DFT results

r²SCAN gives Bi at the Cu(111)/Ru(0001) coincidence interface (substituting on the most compressed Cu site, one solute atom per 0.72 nm², matched at 13:12 surface cells, rotated by 16.1°, Ru strained by -2.7% and -2.7%) (remark: not checked against measurements; an idealized interface, with no sites tried inside the Ru) a segregation energy relative to a substitutional site in bulk Cu (negative = favorable segregation) of 0.13 eV.
LDA on r2SCAN geometries predicts that the inclusion of four cubically stacked layers on (0001) in Sc [P6$_{3}$/mmc] (two-interface total) (remark: not checked against measurements) has a planar fault energy of 318 mJ/m².
r2SCAN on HSE06 geometries predicts that a nearest-neighbor V$_\text{In}$–Ga$_\text{Zn}$ pair in InGaZnO$_{4}$ [P2/m] (Ga and Zn ordered in rows, charge -1, spin 1/2, on the In site with 6 O at a mean 2.19 Å, about Cs symmetry, nucleus: Zn with 5 O at 1.96 to 2.22 Å, 2.02 Å from the atom with the most spin) (remark: the isotropic part lacks core polarization) has a ⁶⁷Zn Fermi contact parameter a of -25.1 MHz and a Zn-67 anisotropic HFCC A$_{dip}$ (A∥ = A$_{iso}$ + 2A_dip) of 3.77 MHz.
one-shot HSE06 on r2SCAN+rVV10 orbitals and geometries gives a substrate-free ZrO$_{2}$ film with a thickness of 6 cation layers, cut parallel to the (010) plane of the polar Pca21 crystal (polar axis ∥ c, biaxial strain ε = -3%, uncapped) (remark: not checked against measurements) a specific surface energy (mean of both faces, relative to the equally strained crystal) of 1.7 J/m2, an E − E$_{bulk}$(monoclinic P21/c, unstrained) of 593.2 meV per cation and an energy of the bulk counterpart under the same strain above the strain-free bulk P21/c phase of 137.3 meV per cation.
r²SCAN predicts that a free-standing 1.11 nm thick (0001) film of MoP [P$\bar{6}$m2] (thickness 7 atomic layers, two Mo-terminated surfaces, plus an ordered top-side N adlayer, areal density 5.5 at./nm²) has a relaxed d_1,2 (top layer = 1) of 1.583 Å, a relaxed d_2,3 (top layer = 1) of 1.591 Å and a relaxed d_3,4 (top layer = 1) of 1.617 Å.
rev-vdW-DF2 predicts that gaseous Nb2I10 (from the crystal with space group P-1, 1 formula unit per primitive cell) has a dipole moment μ of 0.00 D, a lowest ω$_{harm}$ of 19 cm^-1 and an average Nb–I bond length of 2.772 Å.
CCSD(T)//ωB97X-D3(BJ) predicts that the loss of O⁻ from IrO$_{2}$ on gas-phase electron attachment to leave neutral IrO (remark: not checked against measurements; some of this molecule's thresholds have a large triples correction; includes a large, rough spin-orbit shift; a ground state's spin is unsure) has a thermodynamic threshold energy at 0 K of 4.34 eV.
scalar-relativistic r2SCAN gives a pair of neutral Li and Zr atoms in vacuum (lowest-lying state found, classical elastic scattering, repulsive part of the interaction, vs. relative kinetic energy) (remark: not checked against measurements) a transport cross section at 100 eV of 2.05 Å², a transport cross section at 300 eV of 1.03 Å², a transport cross section at 1000 eV of 0.434 Å² and a transport cross section at 3000 eV of 0.160 Å².